Simulation summary

compound & space group & functional & remark & result \\
\hline
rhombohedral KYSSe & R3m, No. 160 & PET-OMAD-S+D3(BJ) (machine-learned potential) & - & elastic constant C44 34.36 GPa; Hill-averaged Poisson ratio 0.234; longitudinal wave velocity of the polycrystalline aggregate 4.717 km s⁻¹; polycrystalline transverse sound velocity 2.780 km s⁻¹; Debye temperature from elastic constants 312.4 K \\
tetragonal ZnAl₂SnP₄ & I4̄2m, No. 121 & PET-OMAD-S (machine-learned potential) & - & elastic constant C44 51.43 GPa; Hill-averaged Poisson ratio 0.281; longitudinal wave velocity of the polycrystalline aggregate 6.053 km s⁻¹; polycrystalline transverse sound velocity 3.339 km s⁻¹; Debye temperature from elastic constants 399.5 K \\
hexagonal MnGeN₂ & P6₃/mmc, No. 194 & PET-OMat-S (machine-learned potential) & - & elastic constant C44 123.4 GPa; Hill-averaged Poisson ratio 0.218; longitudinal wave velocity of the polycrystalline aggregate 6.942 km s⁻¹; polycrystalline transverse sound velocity 4.169 km s⁻¹; Debye temperature from elastic constants 619.8 K \\
tetragonal CaMgIn & P4/nmm, No. 129 & PET-OMAD-S (machine-learned potential) & - & elastic constant C44 21.52 GPa; Hill-averaged Poisson ratio 0.342 \\
half-Heusler ZrCoAs & - & LDA & - & elastic constant C44 88.04 GPa; Hill-averaged Poisson ratio 0.275; longitudinal wave velocity of the polycrystalline aggregate 6.179 km s⁻¹; polycrystalline transverse sound velocity 3.440 km s⁻¹; Debye temperature from elastic constants 456.6 K \\
CoNi2AgAl4 & P4/mmm & SevenNet-0 (machine-learned potential) & - & elastic constant C44 54.32 GPa; Hill-averaged Poisson ratio 0.376; longitudinal wave velocity of the polycrystalline aggregate 5.565 km s⁻¹; polycrystalline transverse sound velocity 2.485 km s⁻¹; Debye temperature from elastic constants 355.0 K \\
OsAgO4 & I-4 & r2SCAN & doubtful: it relaxed to a cell whose proportions differ from the given one's by over 8% & elastic constant C44 4.65 GPa; largest local magnetic moment (spin contribution) 0.398 μB \\
tetragonal Mg₅OSe₄ & I4̄m2, No. 119 & MACE-MPA-0+D3(BJ) (machine-learned potential) & - & elastic constant C44 18.38 GPa; Hill-averaged Poisson ratio 0.326; longitudinal wave velocity of the polycrystalline aggregate 4.868 km s⁻¹; polycrystalline transverse sound velocity 2.476 km s⁻¹; Debye temperature from elastic constants 295.9 K \\